First-principles data

Ca2FeNb2O8 (No. 15)
functional: r²SCAN+U
Curie Weiss temperature: 7.0 K

La2WO6 (No. 15)
functional: DFT-HSE06
calculated band gap: 4.4 eV